Calculated properties

non-crystalline In-Zn oxide of metal composition In:Zn = 2:1, O atom (bonded to 4 In; 3.32 Å from the defect) at interstitial H (charge +1; as a hydroxyl; nearest metals Zn at 2.4 Å, In at 2.6 Å, In at 2.8 Å, In at 2.9 Å and In at 3.0 Å) | LAK on r2SCAN geometries (remark: such values missed their lab check; a learned potential made the glass; the structure isn't a minimum in HSE06) | ¹⁷O C_Q -3.45 MHz
α-quartz GeO$_{2}$ [P3$_{1}$21], Al$_\text{Ge}$-P$_\text{Ge}$, charge +1, spin 1/2, about C1 symmetry, nucleus: Ge with 4 O at 1.72 to 1.75 Å, 3.48 Å from the atom with the most spin | DFT-HSE06 (remark: HSE06, which gave the structure, may spread the hole too far) | germanium-73 quadrupole coupling constant (QCC) 11.6 MHz | electric field gradient asymmetry parameter 0.83 | local spin population from Voronoi analysis -0.001 electrons | p-orbital spin population in the atom's PAW sphere -0.001 electrons
amorphous SiO$_{2}$ surface with 4.1 OH groups per nm², band of the symmetric C-H stretch of CH3 bonded to N (2 modes per cell) at the reacting site before the step O-H* + (O)2Hf(NEtMe)2* → (O)3Hf(NEtMe)* + HNEtMe (earlier: Hf(NEtMe)4 binds at O-H and loses NEtMe as HNEtMe, then the grafted group loses NEtMe as HNEtMe to another O-H), 1.5 nm² cell | r2SCAN+rVV10 (remark: not checked against measurements; one small patch, and a learned potential made the glass) | surface-normal component of the infrared intensity per cell 100 km/mol
reaction Al(N(CH3)2)I2* → AlI2* + N(CH3)2* on Al/Cu-terminated θ-CuAl2(101) | r2SCAN+rVV10//rev-vdW-DF2 (remark: the same calculation in rev-vdW-DF2 missed its lab check) | forward barrier E$_{a}$,fwd, referenced to the adsorbed reactant 0.64 eV | transition-state energy relative to the gas-phase reactant -1.93 eV
4H-SiC, Ga$_\text{Si}$-Ga$_\text{Si}$, in its lowest form at each charge | DFT-HSE06 (remark: the spin is unsure; not checked against measurements) | (0/1−) CTL above the VBM 0.35 eV | pressure coefficient of ε(0/-1) − E$_{V}$ 2 meV/GPa | d[E$_{C}$ − ε(0/-1)]/dP 0 meV/GPa
gas-phase abstraction pathway from SiCl(CH$_{3}$)$_{3}$ + CH$_{3}$ to SiCl(CH$_{2}$)(CH$_{3}$)$_{2}$ + CH$_{4}$ | transition-state theory with Eckart tunneling on CCSD(T)//ωB97X-D3(BJ) (remark: this method's rates of abstraction were about tenfold off measurements) | decadic logarithm of the reaction rate constant in cm³ per molecule per second at 100 °C in the high-pressure limit -19.2 | decadic logarithm of the reaction rate constant in cm³ per molecule per second at 200 °C in the high-pressure limit -18.0 | decadic logarithm of the reaction rate constant in cm³ per molecule per second at 300 °C in the high-pressure limit -17.2 | decadic logarithm of the reaction rate constant in cm³ per molecule per second at 400 °C in the high-pressure limit -16.5
AlN, Mn$_\text{Al}$, charge +2, spin 1, about C3v symmetry, nucleus: Al with 4 N at 1.86 to 1.98 Å, 3.15 Å from the atom with the most spin, mean of 6 alike | DFT-HSE06 (remark: the isotropic part lacks core polarization) | isotropic component of the aluminum-27 hyperfine interaction 7.59 MHz | b(²⁷Al) = (A$_{∥}$ − A$_{iso}$)/2 0.99 MHz
ligand-exchange pathway from Hf(CH$_{3}$)$_{2}$Cl$_{2}$ + Al(CH$_{3}$)$_{3}$ to Hf(CH$_{3}$)$_{3}$Cl + Al(CH$_{3}$)$_{2}$Cl in the gas phase | collision-limit rate theory on CCSD(T)//ωB97X-D3(BJ) (remark: not checked against measurements; no saddle was found, and the real rate may be far lower; a second search found a slower path, over a saddle) | upper bound on log10(k$_{∞}$/cm³ molecule⁻¹ s⁻¹) at 100 °C -13.6 | upper bound on log10(k$_{∞}$/cm³ molecule⁻¹ s⁻¹) at 200 °C -12.5 | upper bound on log10(k$_{∞}$/cm³ molecule⁻¹ s⁻¹) at 300 °C -11.8 | upper bound on log10(k$_{∞}$/cm³ molecule⁻¹ s⁻¹) at 400 °C -11.3